DFT results

[SevenNet-l3i5 (machine-learned potential)] RuCo3NiSi10 (Imm2), +3% biaxial strain in the (001) plane, other dimensions held (remark: doubtful: it relaxed to a cell whose proportions differ from the given one's by over 8%): strain-induced change in total energy = 24.24 meV/atom, mean biaxial stress (tension positive) = 9.058 GPa
[HSE06@PBE] alpha-gallium(III) oxide (R-3c), biaxial ε∥ = -3%, (0001) plane: computed band gap Eg = 4.85 eV [experiment: unstrained Ga2O3 (α, corundum, R-3c): band gap = 5.1 eV]
[LDA] AlGaIn2As2P2 (Pmm2): a = 4.043 angstrom, cell parameter along the b axis = 8.091 angstrom, c = 11.47 angstrom, crystal density = 4.764 g/cm3, nearest-neighbor distance averaged over all atoms = 2.438 angstrom, shortest Al–neighbor distance in the first coordination shell = 2.384 angstrom
[PBE] CuSnO2 (Pm): ⟨d⟩ from the Cu site to its 4 NNs = 2.087 angstrom